{"formula": "tetragonal SrNi2P2", "sg": "I4/mmm, #139", "case": "at the r2SCAN equilibrium geometry", "xc": "HSE06 + Boltzmann transport with a constant mean free path", "remark": "the same calculation in r2SCAN missed its lab check; so anisotropic that a polycrystal's value can lie far from the mean", "apparent carrier density from the size of the mean Hall coefficient at 295 K [×10²² cm⁻³]": 42.1, "Hall mobility at 295 K per nm of mean free path [cm²/(V s)]": 0.134}